DFT-r2SCAN run on ScOsSi in P4/nmm, No. 129 finished: net magnetization = 0.00 μB/atom